r2SCAN predicts that an In atom (bonded to 7 O; to 5 O without the defect; 3.96 Å from the defect) at an O vacancy holding two H (charge 0; as two H on metals; the missing O was bonded to 3 In and 1 Zn; nearest metals In at 2.1 Å, In at 2.2 Å, Zn at 2.3 Å, In at 3.1 Å and In at 3.2 Å) in a-In–Ga–Zn–O with cation ratio In:Ga:Zn = 10:1:1 (remark: such values missed their lab check, which had only other elements; a learned potential made the glass; the sign means little, as η is near 1) has a quadrupole coupling C_Q of ¹¹⁵In of -176 MHz and a field-gradient asymmetry η of 0.98.

transition-state theory on r2SCAN+rVV10 gives the reaction F* + MoCl5 → Cl* + MoFCl4 on amorphous Si<sub>3</sub>N<sub>4</sub> slab terminated by F (4.3 per nm²) and NH (4.3 per nm²) (surface cell area 1.16 nm², p = 10 Pa) (remark: this method missed its lab check on sticking probabilities; a lower path may exist; its edge-sharing tetrahedra may be unusually reactive; one patch of a glass that a learned potential made; the slab has a lower form; with estimated vibrations) a log10 of the net rate per site in s⁻¹, ignoring competing reactions (150 °C) of -7.0, a log10 of the net rate per site in s⁻¹, ignoring competing reactions (250 °C) of -5.8, a log10 of the net rate per site in s⁻¹, ignoring competing reactions (350 °C) of -5.0 and a log10 of the net rate per site in s⁻¹, ignoring competing reactions (450 °C) of -4.3.

r2SCAN+rVV10 gives lone lithium atom on a free-standing one-layer 1H-MoTe<sub>2</sub> membrane with one missing Te atom in the top face (remark: this method missed its lab check) a binding energy (at its deepest site, against the free atom, positive if bound) of 2.62 eV, an energy relative to the free atom (at the transition state for passing through) of -0.16 eV, an energy relative to bulk Li (at its deepest site) of -1.00 eV, an energy relative to bulk Li (at the transition state for passing through) of 1.46 eV, an energy relative to an adatom on the pristine sheet (at its deepest site) of -1.13 eV and an energy relative to an adatom on the pristine sheet (at the transition state for passing through) of 1.33 eV.

transition-state theory on r2SCAN+rVV10 gives the reaction Si3H8(g) + H* → SiH3* + Si2H6(g) (exchange with a surface group; the molecule's Si atom gives one of its own H atoms to the leaving group, and takes the surface's) at a surface Ge atom on H-covered Ge(001)-2×1 (2.56 nm² cell) (remark: not checked against measurements; a higher saddle may lie on the way) a log10 of the rate of crossing the barrier in s⁻¹ (from the gas at 1 Torr, per free site, 300 °C) of -11.8, a log10 of the rate of crossing the barrier in s⁻¹ (from the gas at 1 Torr, per free site, 400 °C) of -9.9, a log10 of the rate of crossing the barrier in s⁻¹ (from the gas at 1 Torr, per free site, 500 °C) of -8.4, a log10 of the rate constant of crossing the barrier in s⁻¹ (from the adsorbed state, 300 °C) of -3.4, a log10 of the rate constant of crossing the barrier in s⁻¹ (from the adsorbed state, 400 °C) of -1.0 and a log10 of the rate constant of crossing the barrier in s⁻¹ (from the adsorbed state, 500 °C) of 0.8.

HSE06 predicts that substitutional cobalt on the zirconium site in m-zirconia (most favourable atomic arrangement for each defect charge) (remark: not checked against measurements) has a transition level above valence band (0/-1) of 0.89 eV, a pressure coefficient of the transition level's height above the valence band (0/-1) of -6 meV/GPa and a pressure coefficient of the transition level's depth below the conduction band (0/-1) of 2 meV/GPa.

RPBE predicts that substitutional lithium on the nickel site in MnP-type nickel monosilicide (remark: not checked against measurements) has a lowest principal value of the elastic dipole (positive if it expands the crystal) of 2.6 eV, a middle principal value of the elastic dipole (positive if it expands the crystal) of 2.9 eV and a highest principal value of the elastic dipole (positive if it expands the crystal) of 3.1 eV.

TASK on r2SCAN geometries gives GaAs (space group F-43m) doped with 6.9×10²⁰ cm⁻³ Si occupying 3.12% of the Ga sublattice (periodically repeated neutral dopants, lattice constants fixed at the undoped r2SCAN values, no SOC) (remark: the same calculation in HSE06 missed its lab check) a theoretical change in the band gap (undoped host with as many electrons in jellium) of -0.015 eV.

B2GP-PLYP-D3(BJ)//ωB97X-D3(BJ) predicts that Cl atom loss from gaseous IrCl(PF₃)₂ to form Ir(PF₃)₂ (remark: not checked against measurements) has a bond dissociation energy at 0 K of 4.49 eV.

r2SCAN+rVV10//rev-vdW-DF2 gives the BHN(CH<sub>3</sub>)<sub>2</sub>/Mo(110) adsorption system (remark: the same calculation in rev-vdW-DF2 missed its lab check) a formation energy (against BH3(g), NH3(g), CH4(g) and H2(g)) of -1.51 eV.

r2SCAN+rVV10 predicts that the reaction SiH2* → SiH* + H* (decomposition of an adsorbed fragment; the group's H moves to a surface Si atom that is two bonds from its site) bridging the two atoms of one dimer (Si and Ge) on (001)-(2×1) surface of Si, clean away from the reaction site (in-plane supercell area 2.36 nm²) (remark: the path was followed in a higher electronic state) has a length of the new H-Si bond in the product of 1.49 Å.

B3LYP-D4/C-PCM with no outer waters gives aqueous [NbO(C3H2O4)(OH)2(H2O)]⁻ (distorted octahedral, singlet, ligand bound by 2 carboxyl O; ligand, in any protonation state: malonate) a O-H bond length of the most positive H of 0.971 Å, a zero-point energy of 280.5 kJ/mol and a coordination number of Nb of 6.

CCSD(T)//ωB97X-D3(BJ) predicts that gaseous RhI (name: rhodium monoiodide) (remark: not checked against measurements; spin-contaminated) has an adiabatic electron affinity of 1.67 eV.

HSE06 (partly with r2SCAN force constants) + T-matrix and Boltzmann transport gives a substitutional tungsten impurity in C (carbon) (space group Fd-3m, cubic) (charge state +1, 1 unpaired electron, free-carrier scattering neglected, defect concentration 1 × 10²⁰ cm⁻³) (remark: the same calculation in r2SCAN missed its lab check on dopants that give free carriers; leaves out scattering by the defect's spin or reorientation; rough, as its electronic state depends on the k-points; the force constants are rough) a reduction of the lattice thermal conductivity at 300 K of 87 % and an added thermal resistivity at 300 K of 2.5 m K/kW.

RPBE//rev-vdW-DF2 gives the reaction Ru(EtCp)2* → Ru(cyclo[C(CHCH3)CHCHCHCH])(EtCp)* + H* on Ru(0001) precovered with 0.6 (EtCp) per nm² (slab cell with a surface area of 1.59 nm²) (remark: any barrier to entering the layer is left out) an energy of the transition state relative to the gas-phase reactant of 1.62 eV.

PBEsol + Boltzmann transport with electron-phonon scattering gives NiSi<sub>2</sub> (nickel disilicide) (space group Fm-3m, cubic) (remark: the same calculation in r2SCAN missed its lab check on Hall coefficients for a constant mean free path) an ordinary weak-field Hall coefficient at 295 K (negative if electron-like) of 2.62 ×10⁻¹⁰ m³/C and a phonon-limited Hall mobility at 295 K of 24 cm²/(V s).

r2SCAN+rVV10 predicts that a surface N atom (bonded to 3 Al, and to C of the adsorbate; level with the adsorbate-free surface's top heavy atom) beside intact adsorbed HCOOH on bare AlN(10-10) (coverage 1.08 per nm²) (remark: at best metastable, as a reacted form is lower) has a shortest bond length N-Al of 1.86 Å, a longest bond length N-Al of 1.92 Å and a bond length N-C (to the adsorbate) of 1.50 Å.